Calculated properties

We ran HSE06 on a Pd$_\text{Si}$ center in beta-silicon nitride (net spin 1 μB at charge -3 and 0 μB at charge -4) (remark: an unsure charge correction; such barriers missed their lab check, and real ones can be far lower) and found that its classical barrier for electron capture at charge state -3 (configuration-coordinate diagram) is 0.00 eV and its ΔE$_b$ for e⁻ capture (Marcus), initial charge state -3 is 0.00 eV. When the reaction F(g) → F(surface) on clean Al(110) surface after uptake of 17.8 F atoms/nm² (0.90 nm² cell) is calculated with rev-vdW-DF2//r²SCAN+rVV10 (remark: r2SCAN+rVV10 missed its lab check; a rebuilt layer, which a real surface needn't reach), the average reaction energy from zero to this coverage is -5.79 eV. When the reaction SbH3(g) → SbH2* + H* (dissociative adsorption) at two top atoms that surface each other across a trough (bare Si and bare Si) on otherwise H-terminated Si(110) (1.25 nm² cell) is calculated with r²SCAN+rVV10, the ΔZPE of reaction (separated reactants → product) is 0.09 eV. We ran a collision-limit estimate on CCSD(T)//PBE0-D3(BJ) on the gas-phase reaction MgH2 → MgH + H (remark: not checked against measurements) and found that its log₁₀ of the upper-bound high-pressure-limit rate coefficient in s⁻¹ at 200 °C is -16.2, its log₁₀ of the upper-bound high-pressure-limit rate coefficient in s⁻¹ at 300 °C is -10.5 and its log₁₀ of the upper-bound high-pressure-limit rate coefficient in s⁻¹ at 400 °C is -6.5. When the first transition state in the aqueous cleavage of the Si-Si bond of Si(OH)-Si at a corner of a ten-atom cage cut from silicon and capped with H, as on a (111) face (a cluster model of silicon) by HF2⁻ (3 further explicit waters, etchant at 1 mol/L, associative path; at this point: Si-F forms) is calculated with ωB97M-V/SMD//B3LYP-D4, the Wiberg bond index (WBI) for the Si-Si bond to the departing group is 0.94, the net atomic charge of the silicon centre from intrinsic atomic orbitals is 0.67 e, the IAO partial charge of the leaving silicon atom is 0.20 e and the Wiberg index for the partially formed Si-F bond is 0.19. We ran RPBE + dilute-defect thermodynamics on a v$_\text{Si}$ center in hexagonal niobium disilicide in P6$_2$22 (remark: not checked against measurements) and found that its low-temperature effective formation energy at exact stoichiometry is 2.19 eV. When the O$_\text{i}$–H$_\text{i}$ center in monoclinic IGZO in P2/m (Ga and Zn ordered in rows, charge 0, spin 1/2, about C1 symmetry, nucleus: H with 1 O at 0.97 Å, part of the defect, 2.7 Å from the atom with the most spin) is calculated with r²SCAN on HSE06 geometries (remark: this charge is never the stable one), the ¹H isotropic hyperfine coupling constant is -11.1 MHz, the ¹H dipolar hyperfine coupling T (A∥ = a$_{iso}$ + 2T) is 8.53 MHz and the spin-up minus spin-down electron count in the atom's Voronoi cell is 0.004 electrons. When the reaction N-H* + Sn(NMe2)4 → N-Sn(NMe2)3* + HNMe2 (first ligand exchange) on SiO$_2$(101) (α-cristobalite, 4.9 NH$_2$/nm²) (1.63 nm² cell) is calculated with ωB97M-V//r²SCAN+rVV10 (remark: not checked against measurements; the surface is metastable, as it has a lower form), the adsorption energy of the reactant before it reacts (negative values mean binding) is -0.91 eV, the overall reaction energy, from separated reactants to separated products is -0.73 eV, the E(separated products, best site found) − E(separated reactants) is -0.84 eV, the energy of reaction from isolated reactants to adsorbed products, before any product desorbs is -0.82 eV and the energy needed to release the adsorbed product into the gas phase is 0.09 eV. When Pt diffusing by the vacancy mechanism in tetragonal tungsten disilicide in I4/mmm (on Si's site, paired with a vacancy of Si) is calculated with r2SCAN (remark: not checked against measurements; activation energies built on it missed their lab check), the migration barrier within the (001) plane is 0.67 eV, the upper bound on the 3D migration barrier is 2.65 eV and the energy of the highest solute–vacancy exchange transition state above the lowest-energy solute–vacancy pair is 0.33 eV. We ran scalar-relativistic r²SCAN on a pair of neutral Na and Ru atoms in vacuum (lowest electronic state found, spin-unrestricted) and found that its ⟨S²⟩(R = 0.5 Å) is 0.84, its ⟨S²⟩(R = 0.6 Å) is 0.84, its ⟨S²⟩(R = 0.7 Å) is 3.82, its ⟨S²⟩(R = 0.8 Å) is 1.59, its ⟨S²⟩(R = 0.9 Å) is 0.90 and its ⟨S²⟩(R = 1 Å) is 0.76. When the gas-phase dissociative ionization e⁻ + InMe(acac) → InMe + acac⁺ (rearranged) + 2 e⁻ (acac: acetylacetonato) is calculated with B2GP-PLYP-D3(BJ)//ωB97X-D3(BJ) (remark: not checked against measurements), the thermochemical threshold at 0 K is 10.79 eV. When reacted SiMe3Cl (split into C3H9Si (on O) and Cl (on Mg)) on clean (100)-oriented MgO surface (coverage 0.71 per nm²) is calculated with r²SCAN on r²SCAN+rVV10 geometries (remark: other products may be lower), the adsorbate-induced vacuum level shift relative to the adsorbate-free surface is 0.74 eV. We ran r2SCAN on an O atom (bonded to 2 In and 2 Zn; 3.83 Å from the defect) at an O vacancy holding two H (charge +2; as one H on metal and a hydroxyl; the missing O was bonded to 3 In; nearest metals In at 2.1 Å, In at 2.2 Å, In at 2.9 Å, Zn at 3.5 Å and In at 3.6 Å) in In-Zn-O in the amorphous phase (In:Zn at. ratio 1:5) (remark: not checked against measurements; a learned potential made the glass; without the cell's charged background, about 0.2 eV higher per unit of positive charge; with the core hole its sign may differ) and found that its O 1s BE shift (initial state only) vs. mean O BE of the defect-free film is -0.41 eV and its change in the atom's initial-state O 1s binding energy on introducing the defect is -0.15 eV. We ran r²SCAN+rVV10 on Lu-substituted wurtzite GaN (16.7% cation-site substitution) ((0001) film at -3% biaxial strain, one quasi-random Ga40Lu8N48 cell, single domain) (remark: this method missed its lab check) and found that its effective piezoelectric coefficient d$_{33}$,f of a clamped film along the film normal is 1.66 pm/V. When the coincidence interface of RhAl(110) with O-terminated α-quartz SiO2(0001) (matched at 10:6 surface cells, rotated by 0°, SiO2 strained by 0.9% and -1.1%) is calculated with PBEsol (remark: the same calculation in r2SCAN missed its lab check; an idealized interface; a lower structure may exist; the partner has distorted; the bare oxygen-rich face may have a lower form; its electronic or magnetic state is unsure), the W$_{sep}$, each face keeping its interfacial atoms is 4.86 J/m2. We ran r²SCAN+rVV10//rev-vdW-DF2 on the fragmentation of surface-bound Al(CH3CH(CH2)CH3)Cl2 into AlCl2 and CH3CH(CH2)CH3 adsorbates on the aluminum-terminated (100) facet of RuAl (remark: the same calculation in rev-vdW-DF2 missed its lab check) and found that its activation energy from the adsorbed reactant is 1.25 eV and its saddle-point energy with respect to the gaseous reactant is -1.21 eV.